First-principles data

BiGe4Te5 (Immm, orthorhombic), (013) slab, terminated by a half layer of Te, with Ge beneath / r2SCAN+rVV10 / outward shift δz of outer Te atoms with respect to mid-slab: 0.00 Å
D022 TaAl3 (I4/mmm), (101) surface, ending in half a plane of Al over Al and Ta / DFT-r2SCAN / outward shift δz of outer Al atoms with respect to mid-slab: -0.13 Å
cobalt blue (CoAl2O4), (110) slab, terminated by a half layer of Al, with O beneath / r2SCAN+U / outward shift δz of outer Al atoms with respect to mid-slab: -0.29 Å
BiAgK2 (Cmcm, orthorhombic), (110) slab, K-terminated, with Bi beneath / r2SCAN+rVV10 / outward shift δz of outer K atoms with respect to mid-slab: -0.38 Å
Mo2N (dimolybdenum nitride) (Pmmn, orthorhombic), (010) slab, Mo2N-terminated, with Mo2N beneath / DFT-r2SCAN / outward shift δz of outer Mo atoms with respect to mid-slab: -0.10 Å / outward shift δz of outer N atoms with respect to mid-slab: 0.10 Å
L12 zirconium trialuminide (Pm-3m, cubic), (110) slab, terminated by a half layer of ZrAl, with 2 Al beneath / DFT-r2SCAN / outward shift δz of outer Al atoms with respect to mid-slab: 0.01 Å / outward shift δz of outer Zr atoms with respect to mid-slab: -0.15 Å
HgAg2GeTe2Se2 (C2, monoclinic), (100) slab, Ag-terminated, with Te beneath / r2SCAN+rVV10 / outward shift δz of outer Ag atoms with respect to mid-slab: -1.18 Å
NiZr2P (P2_1/m, monoclinic), (10-1) slab, NiP-terminated, with 2 Zr beneath / DFT-r2SCAN / outward shift δz of outer Ni atoms with respect to mid-slab: -0.21 Å / outward shift δz of outer P atoms with respect to mid-slab: -0.16 Å
MnCoB3 (Cmcm), (001) surface, ending in MnCoB3 over MnCoB3 / DFT-r2SCAN / outward shift δz of outer Mn atoms with respect to mid-slab: -0.05 Å / outward shift δz of outer Co atoms with respect to mid-slab: -0.15 Å
Ag2W2O7 (silver ditungstate) (P-1, triclinic), (011) slab, Ag-terminated, with O beneath / DFT-r2SCAN / outward shift δz of outer Ag atoms with respect to mid-slab: -0.49 Å
double perovskite BYNO, (110) slab, terminated by 2 O, with Ba2YNbO2 beneath / DFT-r2SCAN / outward shift δz of outer O atoms with respect to mid-slab: -0.17 Å
NaPt3B (P6/mmm), (0001) surface, ending in half a plane of Na over 3 Pt / DFT-r2SCAN / outward shift δz of outer Na atoms with respect to mid-slab: 0.32 Å